First-principles data

Calculations on silver diffusing by the vacancy mechanism in hexagonal titanium silicon carbide (space group P63/mmc) (on Si's site, paired with a vacancy of Si) with RPBE on r²SCAN geometries (remark: not checked against measurements; activation energies built on it missed their lab check) yield a migration barrier within the (001) plane of 0.70 eV and a highest transition-state energy among the impurity hops, referenced to the ground-state impurity–vacancy complex of 0.44 eV.
Calculations on Ru(EtCp)2 adsorbed on Al-terminated RuAl(100) precovered with 6.2 CH3 per nm² (1.61 nm² cell) with rev-vdW-DF2 (remark: this method missed its lab check on clean surfaces) yield a surface binding energy of the adsorbate, Eb (negative if bound) of -0.78 eV.
Calculations on an O atom (bonded to 2 Ga and 1 Zn; 2.70 Å from the defect) at an O vacancy (charge +2; the missing O was bonded to 1 Ga and 2 Zn; nearest metals Ga at 2.2 Å, Zn at 2.4 Å, Zn at 2.6 Å, Ga at 3.2 Å and Ga at 3.5 Å) in amorphous multicomponent oxide with In, Ga and Zn cations in a mole ratio of 1:4:1 with r2SCAN (remark: such values missed their lab check; a learned potential made the glass; includes a lasting rearrangement of the glass) yield a ¹⁷O quadrupolar coupling constant C_Q of 5.10 MHz and a quadrupolar asymmetry parameter ηQ of 0.58.
With r²SCAN ΔSCF on r²SCAN+rVV10 geometries, we obtain for an N atom (bonded to 2 C and Al) of intact adsorbed Al(NMe2)3 on clean CoSi2(111) with the surface stacking sequence Si/Co/Si (coverage 0.91 per nm²) (remark: not checked against measurements; the hole is probably overscreened in this small cell) a core-level N 1s binding-energy shift (relative to N bonded to 2 C and Al in gaseous Al(NMe2)3, after adding the adsorbate-free surface's work function) of -0.52 eV and a final-state (screening) part of the N 1s shift (relative to N bonded to 2 C and Al in gaseous Al(NMe2)3, after adding the adsorbate-free surface's work function) of -1.54 eV.
With HSE06, we obtain for a nearest-neighbor Ti_Al–Hf_Al pair in wurtzite aluminum nitride (charge +1, spin 1/2, about Cs symmetry, nucleus: Hf with 5 N at 2.01 to 2.90 Å, part of the defect, 3.15 Å from the atom with the most spin) a Voronoi spin population of the atom of 0.029 electrons, a site-projected net spin of p character (PAW sphere) of 0.001 electrons and a Nd↑ − Nd↓ in the atom's PAW sphere of 0.024 electrons.
With r2SCAN, we obtain for a Zn atom (bonded to 4 O; 3.75 Å from the defect) at an O vacancy holding two H (charge +2; as one H on metal and a hydroxyl; the missing O was bonded to 2 Ga and 1 Zn; nearest metals Ga at 1.7 Å, Zn at 2.0 Å, Ga at 2.9 Å, Zn at 3.0 Å and Ga at 3.3 Å) in amorphous oxide of Ga and Zn in the atomic ratio 1:5 (remark: such values missed their lab check; a learned potential made the glass) a C_Q(⁶⁷Zn) of 28.6 MHz and a quadrupolar asymmetry parameter ηQ of 0.37.
Calculations on fcc Al symmetric tilt Σ5 (310)/[001] GB with Zn solute (one solute atom per 1.01 nm²) with r2SCAN (remark: only its sign was checked against measurements) yield a Rice-Wang strengthening energy per solute atom (positive = strengthening, negative = embrittling), solute in its most stable site on either fracture surface of -0.12 eV and a Δ(2γ_int), solute at its most stable site on either fracture surface of -0.02 J/m2.
Calculations on diffusion of the interstitial N along the coincidence interface of tetragonal MoSi2(110) with N-terminated TiN(111) (matched at 4:9 surface cells, rotated by 0.1°, TiN strained by 0.9% and 0.6%) with r2SCAN (remark: this method missed its lab check; an idealized interface) yield a [-111] migration barrier of 1.54 eV, a migration energy in the plane, orthogonal to [-111] of 1.54 eV, a lowest activation energy for migration along the boundary minus that in the bulk of 0.58 eV and a migration barrier in the easiest direction minus the bulk's, plus the segregation energy of -2.83 eV.
Calculations on the reaction GaCl3(g) + NH2* → NH(GaCl2)* + HCl(g) (exchange with a surface group; the two bonds swap partners) at a surface In atom on otherwise clean InN(10-10) (a neighbouring N bears H, 1.61 nm² cell) with RPBE//r²SCAN+rVV10 (remark: not checked against measurements; a lower path may exist; no saddle was found; the surface rearranged as it relaxed) yield a surface reaction barrier from the adsorbed reactant, E_act of 2.96 eV.
Calculations on the rupture of the Si–N bond of SiF3-N(SiH3)2 (a model cluster for silicon nitride) by a water molecule with the aid of the F⁻ anion in aqueous solution (3 further explicit waters, etchant at 1 mol/L, an alternative to the lowest path found, associative path) with LC-ωPBE-D3(BJ)/SMD//B3LYP-D4 (remark: this method missed its lab check; ωB97M-V's Si-N barriers are far below those from measured etch rates) yield a Gibbs free energy barrier at 25 °C (largest rise from the reactants or any preceding minimum) of 39.5 kJ/mol.
With PBEsol at r²SCAN's lattice, we obtain for a nearest-neighbor Sc_Si–Be_Si pair in 4H-silicon carbide (4H polytype, charge -1, C1 symmetry, local vibrational mode: the only one, mostly of atoms other than the defect's Be, in a phonon gap) (remark: its lab check passed, but had no case like this; the structure may be metastable in r2SCAN; the structure changed as it relaxed) a harmonic wavenumber for a supercell of 96 lattice sites with single-k-point sampling of 686 cm^-1.
With r²SCAN+rVV10, we obtain for a shorted capacitor of polar (Pca21) HfO2 (001) between Mo(110) electrodes (8 cation planes thick, bcc Mo strained to fit the film, abrupt single-domain model, polarization counted from cubic fluorite, with 1/2 N added for each outermost cation at its top interface, polarized toward the top interface, at the interface that the polarization points toward) (remark: not checked against measurements) a furthest extent of the film's oxygen beyond its last cation layer towards the electrode of 1.14 Å.
With r²SCAN+rVV10, we obtain for the ligand transfer Cl* + CH3COOH → CH3COO* + HCl, which hands CH3COO to a top Mg atom (originally bonded to 5 Cl) on (10-14) MgCl2 surface (1.56 nm² cell) an O-Mg separation at the saddle point (bond formed in the reaction) of 1.97 Å, a H-Cl separation at the saddle point (bond formed in the reaction) of 1.30 Å, a hydrogen-oxygen distance in the transition-state geometry, for the bond that breaks of 2.08 Å, a chlorine-magnesium distance in the transition-state geometry, for the bond that breaks of 2.79 Å and a minimum possible magnitude of the TS imaginary frequency of 125 cm^-1.
With HSE06 on r²SCAN geometries, we obtain for α-Ga2O3 (R-3c) with Hf/(Hf+Ga) = 3.12% (1.3×10²¹ cm⁻³) (periodic array of neutral dopants, at the undoped r2SCAN lattice, no spin-orbit coupling) (remark: this method missed its lab check) an optical effective mass of the undoped host in the rigid-band approximation at the same electron concentration of 0.422 m_e and a bare plasma energy for the same number of electrons in the rigid bands of the undoped host of 2.06 eV.
With harmonic transition-state theory on rev-vdW-DF2, we obtain for Cl loss from adsorbed RhCl(CO)2 to give Rh(CO)2* and Cl* on the Al/Rh termination of RhAl(110) after preadsorption of 11.9 H atoms nm⁻² (1.01 nm² cell) (remark: this method missed its lab check on clean surfaces' barriers; the barrier may be too high, as the path starts above the reactants' lowest state; the saddle has no imaginary mode on a rigid slab; may be too fast, as any rise to the separated fragments isn't counted) a log10 k_fwd (s⁻¹) at 200 °C of 6.5, a log10 k_fwd (s⁻¹) at 300 °C of 7.7, a log10 k_fwd (s⁻¹) at 400 °C of 8.6 and a log10 of the reactive sticking coefficient at 300 °C, neglecting site blocking by the layer of 0.0.
With optB88-vdW//rev-vdW-DF2, we obtain for the reaction SiH3Cl* → SiH3* + Cl* on Co/Si-terminated CoSi(100) precovered with 1.9 (EtCp) per nm² (1.56 nm² cell) (remark: the same calculation in rev-vdW-DF2 missed its lab check on clean surfaces' barriers; it may split as it lands) an ETS − EIS, with the adsorbed reactant as initial state of 0.37 eV.
Calculations on a single Sb adatom at a close-packed step on the Pt(100) surface with RPBE yield an energy at the lower step edge relative to the terrace of 0.143 eV.
With r²SCAN + transition-state theory with a kT/h prefactor, we obtain for V_O near the a-Al2O3/a-SiO2 interface (0.9 Å into the amorphous SiO2 from interface 1, total charge +1, reaction: Si-H-Si → Si-Si + H on a nearby anion) (remark: one path at one site in one model; not checked against measurements) a log10 of the forward rate constant (s⁻¹) from the ZPE-corrected barrier at 125 °C of -1.6, a log10 of the forward rate constant (s⁻¹) from the ZPE-corrected barrier at 400 °C of 4.5, a log10 kr (s⁻¹, ZPE-corrected, T = 125 °C) of 1.8 and a log10 kr (s⁻¹, ZPE-corrected, T = 400 °C) of 6.5.
With HSE06, we obtain for a nearest-neighbor H_i–N_O pair in theta-alumina (space group C2/m) (in its lowest form at each charge) (remark: not checked against measurements) a hydrostatic strain-induced shift in formation energy for charge state q = 0 at ΔV/V = -1.5% of 72 meV, a hydrostatic strain-induced shift in formation energy for charge state q = 0 at ΔV/V = +1.5% of -69 meV, a formation energy at -2% (001) biaxial strain relative to the unstrained crystal, q = 0 of 182 meV, a formation energy at +2% (001) biaxial strain relative to the unstrained crystal, q = 0 of -139 meV, a formation energy change ΔE_form of the defect in charge state 0 (uniaxial stress ∥ [100], -1% strain) of 39 meV and a formation energy change ΔE_form of the defect in charge state 0 (uniaxial stress ∥ [100], +1% strain) of -37 meV.
With DD-PBE0 on HSE06 geometries, we obtain for Y_Hf in ferroelectric orthorhombic hafnium oxide (charge 0, spin 1/2, about C1 symmetry, nucleus: O with 3 Hf at 2.13 to 2.25 Å and 1 O at 2.34 Å, with the most spin) (remark: a lower, rearranged state exists; the defect's images may have set the spin's place; the electron may be partly the host's own) an isotropic ¹⁷O hyperfine constant A_iso of -49.3 MHz, an anisotropic ¹⁷O hyperfine coupling constant b (A∥ = a + 2b) of -89.3 MHz, a quadrupolar coupling constant χ of oxygen-17 of -8.80 MHz and a Voronoi spin population of the atom of 0.563 electrons.
Calculations on interstitial hydrogen close to the interface of m-ZrO2(001) with amorphous SiO2 (6.8 Å into the amorphous SiO2 from interface 2, bonded to 1 O at charge +1, bonded to 1 Si at charge -1) with TASK (remark: one site in one model; shallow levels aren't counted; its depth differs with its charge) yield a favored charge state at EF = EV of monoclinic ZrO2 of 1 e and a stable charge with the Fermi level at the CBM of monoclinic ZrO2 of -1 e.
Calculations on a surface Ge atom (bonded to 3 Ge, and to W of the adsorbate; 0.4 Å below the adsorbate-free surface's top heavy atom; one of 2 alike) beside the adsorbed product of the step WF5* → WF4* + F* (earlier: WF6 dissociates at its bond to F) on bare Ge(100) in the p(2×2) buckled-dimer reconstruction (coverage 0.78 per nm²) with r²SCAN on r²SCAN+rVV10 geometries (remark: the product may have lower forms) yield a Bader effective charge of germanium in the ground state of -0.01 e.
With HSE06 (relaxed in HSE06), we obtain for interstitial O in amorphous In-Ga-Zn oxide (In:Ga:Zn = 4:1:1) (at a site where it rests at charge 0 as a peroxide ion, with O bonded to Zn at 2.08 Å, In at 2.16 Å, and O bonded to In at 2.18 Å, In at 2.31 Å, Zn at 2.36 Å) (remark: a learned potential made the glass; not checked against measurements, and a related check on crystals missed; the RPA puts such levels lower in energy; one site in one model) an Ec − ε(0/2-) of 0.59 eV.
With rev-vdW-DF2//r²SCAN+rVV10, we obtain for the etch step (*Si)2(*SiF)SiF + Cl2(g) → (*Si)2SiClF + *SiClF (Cl2 breaking the Si-Si dimer bond) on fluorine-passivated Si(100)-2×1 surface with one fluorine atom on each dimer atom (1.18 nm² cell) (remark: r2SCAN+rVV10 missed its lab check on barriers; a lower path may exist; for an etchant aimed at that atom, though a free one may go elsewhere; the molecule's second half may instead land elsewhere or escape) a backward barrier of 3.47 eV.
With HSE06 on r²SCAN geometries, we obtain for ruthenium interstitial in amorphous Sc2O3 (Fermi level at mid-gap) (remark: not checked against measurements; a learned potential made the glass) an equilibrium charge state of 2 e.
Calculations on one Ne atom in non-crystalline MgAl2O4 (at one cell's lowest site, centred 2.33 Å from the nearest atom of the undisturbed glass, closest contact Ne to O 2.49 Å) with rev-vdW-DF2 on r²SCAN+rVV10 geometries (remark: not checked against measurements; a learned potential made the glass) yield an incorporation energy E_inc (free-gas reference, negative means bound) of 0.66 eV.
Calculations on an O atom (bonded to 2 In and 1 Ga; to 2 In and 2 Ga without the defect; 3.11 Å from the defect) at an O vacancy holding one H (charge -1; as H on metal; the missing O was bonded to 1 Ga and 3 Zn; nearest metals Zn at 1.6 Å, Zn at 1.8 Å, Ga at 1.9 Å, Zn at 2.0 Å and In at 3.4 Å) in amorphous InGaZnO4 (a-InGaZnO4) with r2SCAN (remark: such values missed their lab check; a learned potential made the glass; metals trap two of the electrons, and in HSE06 such forms are almost never as stable as charge +1; the sign means little, as η is near 1) yield a ¹⁷O quadrupolar coupling constant C_Q of -3.70 MHz and a quadrupolar asymmetry parameter ηQ of 0.98.
Calculations on the reaction HfCpCl3(g) + 2 SiH3Cl(g) → HfSi(s) + 1/2 CpH(g) + SiCl2(g) + 5/4 C2H4(g) + 3 HCl(g) with r²SCAN+rVV10//rev-vdW-DF2 (remark: this method missed its lab check, putting depositions too far uphill) yield a ΔE_elec of reaction of 5.57 eV, a free energy change of the reaction at 200 °C, 1 bar of each gas of 3.82 eV, a free energy change of the reaction at 300 °C, 1 bar of each gas of 3.45 eV and a free energy change of the reaction at 400 °C, 1 bar of each gas of 3.08 eV.
Calculations on a Si vacancy near the SiO2/4H-SiC(1-100) interface (5.5 Å into the 4H-SiC from interface 1, at a site bonded to 4 C) with HSE06 (remark: one site in one model; shallow levels aren't counted; the defect moves or rebonds away from this site) yield a thermodynamically stable charge state with EF at the 4H-SiC valence band maximum of 2 e and a stable defect charge in the n-type limit (EF = E_CBM) of 4H-SiC of -3 e.
With PBEsol + Landauer transport, we obtain for ruthenium substituted for silicon at the (011) twin boundary in MnP-structured NiSi (3.01 solute atoms per nm²) (remark: the same calculation in r2SCAN missed its lab check on pure metals' clean boundaries; the solute changed the boundary's structure; may not be converged) a RA_doped − RA_clean of 0.77 fΩ m², an ASR (area-specific resistance) of 2.55 fΩ m², an average reflection probability R of 59.2 % and a Landauer conductance divided by cross-sectional area of 0.2325 ×10¹⁵ S/m².
Calculations on the reaction Ir(Me-amd)(CO)* → Ir(Me-amd)* + CO* on Si-terminated IrSi(011) (axes b < a < c) precovered with 15.3 Si per nm² (1.57 nm² cell, Me-amd: N,N'-dimethylacetamidinate) with rev-vdW-DF2 (remark: this method missed its lab check on clean surfaces' barriers; the surface itself rearranges; the layer rearranges into a higher form than its reference, and a lower one may exist; the layer is metastable) yield a transition-state energy relative to the separately adsorbed products of 0.97 eV.
Calculations on interstitial H in amorphous Sn-Zn-O with an Sn/Zn atomic ratio of 1/1 (155-atom sample no. 1) with DD-PBE0 (remark: a learned potential made the glass; the activation energy is too high, to judge by measurements on In-Ga-Zn oxides) yield a long-range migration barrier from the lowest-energy site, charge state +1 of 1.50 eV.